Calculated properties

At the r²SCAN level, Y<sub>2</sub>ZrIr<sub>3</sub> (#194) shows a reflectance at a wavelength of 450 nm of 49 %, a reflectance at a wavelength of 550 nm of 53 %, a reflectance at a wavelength of 633 nm of 57 % and a reflectance at a wavelength of 650 nm of 58 %.
At the r²SCAN level, Ni<sub>6</sub>SiB<sub>2</sub> (#71) shows a reflectance at a wavelength of 450 nm of 52 %, a reflectance at a wavelength of 550 nm of 57 %, a reflectance at a wavelength of 633 nm of 59 % and a reflectance at a wavelength of 650 nm of 59 %.
According to r²SCAN, MnRhAl<sub>2</sub> (#123) has a reflectance at a wavelength of 450 nm of 43 %, a reflectance at a wavelength of 550 nm of 45 %, a reflectance at a wavelength of 633 nm of 50 % and a reflectance at a wavelength of 650 nm of 51 %.
According to r²SCAN, Ba<sub>2</sub>AgSn<sub>6</sub> (#164) has a reflectance at a wavelength of 450 nm of 60 %, a reflectance at a wavelength of 550 nm of 61 %, a reflectance at a wavelength of 633 nm of 61 % and a reflectance at a wavelength of 650 nm of 61 %.
At the r²SCAN level, La4Y3 (I4/mmm) shows a reflectance at a wavelength of 450 nm of 64 %, a reflectance at a wavelength of 550 nm of 61 %, a reflectance at a wavelength of 633 nm of 60 % and a reflectance at a wavelength of 650 nm of 61 %.
At the r²SCAN level, Sr<sub>4</sub>Ca<sub>3</sub>Sn<sub>3</sub>N<sub>2</sub> (#65) shows a reflectance at a wavelength of 450 nm of 39 %, a reflectance at a wavelength of 550 nm of 39 %, a reflectance at a wavelength of 633 nm of 38 % and a reflectance at a wavelength of 650 nm of 37 %.
According to r2SCAN+rVV10, Sb<sub>3</sub>Te (#63) has a reflectance at a wavelength of 450 nm of 85 %, a reflectance at a wavelength of 550 nm of 83 %, a reflectance at a wavelength of 633 nm of 83 % and a reflectance at a wavelength of 650 nm of 84 %.
According to r²SCAN, Ti<sub>3</sub>N<sub>2</sub> (#167) has a reflectance at a wavelength of 450 nm of 43 %, a reflectance at a wavelength of 550 nm of 51 %, a reflectance at a wavelength of 633 nm of 51 % and a reflectance at a wavelength of 650 nm of 50 %.
At the r²SCAN level, PdPt2Ga6 (P-3m1) shows a reflectance at a wavelength of 450 nm of 39 %, a reflectance at a wavelength of 550 nm of 71 %, a reflectance at a wavelength of 633 nm of 82 % and a reflectance at a wavelength of 650 nm of 83 %.
According to r²SCAN, ScNi<sub>4</sub>Al<sub>8</sub> (#139) has a reflectance at a wavelength of 450 nm of 51 %, a reflectance at a wavelength of 550 nm of 49 %, a reflectance at a wavelength of 633 nm of 51 % and a reflectance at a wavelength of 650 nm of 51 %.
At the r²SCAN level, Sc2ZrPt3 (Cmmm) shows a reflectance at a wavelength of 450 nm of 16 %, a reflectance at a wavelength of 550 nm of 56 %, a reflectance at a wavelength of 633 nm of 61 % and a reflectance at a wavelength of 650 nm of 64 %.
At the r²SCAN level, SrRhZnSi<sub>2</sub> (#119) shows a reflectance at a wavelength of 450 nm of 41 %, a reflectance at a wavelength of 550 nm of 33 %, a reflectance at a wavelength of 633 nm of 36 % and a reflectance at a wavelength of 650 nm of 42 %.
According to r2SCAN+rVV10, La<sub>2</sub>MgAs<sub>2</sub> (#127) has a reflectance at a wavelength of 450 nm of 36 %, a reflectance at a wavelength of 550 nm of 42 %, a reflectance at a wavelength of 633 nm of 47 % and a reflectance at a wavelength of 650 nm of 47 %.
At the r²SCAN level, Au<sub>2</sub>ZnIn<sub>2</sub> (#59) shows a reflectance at a wavelength of 450 nm of 69 %, a reflectance at a wavelength of 550 nm of 68 %, a reflectance at a wavelength of 633 nm of 73 % and a reflectance at a wavelength of 650 nm of 73 %.
According to r²SCAN, Pt<sub>12</sub>Ga<sub>3</sub>Ge (#123) has a reflectance at a wavelength of 450 nm of 64 %, a reflectance at a wavelength of 550 nm of 64 %, a reflectance at a wavelength of 633 nm of 62 % and a reflectance at a wavelength of 650 nm of 62 %.
According to r²SCAN, MgAu<sub>7</sub> (#225) has a reflectance at a wavelength of 450 nm of 46 %, a reflectance at a wavelength of 550 nm of 61 %, a reflectance at a wavelength of 633 nm of 87 % and a reflectance at a wavelength of 650 nm of 88 %.